r²SCAN+rVV10 run on Ge(100)-(2×1), with one Cl on each dimer atom, etch step (*Ge)2(*GeCl)GeCl + Br2(g) → (*Ge)2GeBrCl + *GeBrCl (Br2 breaking the Ge-Ge dimer bond), 1.28 nm² cell finished: length of the new Ge-Br bond in the product (shorter of two) = 2.35 Å, length of the new Ge-Br bond in the product (longer of two) = 2.36 Å